a-Ga-Zn-O (cation ratio Ga:Zn = 1:5), O atom (bonded to 4 Zn at 1.96 to 2.03 Å) (the 3rd highest in coupling of 3 such), no defects, quench #7 by LAK on r2SCAN geometries (remark: such values missed their lab check; a learned potential made the glass) -> nuclear quadrupole coupling constant C_Q of ¹⁷O -2.45 MHz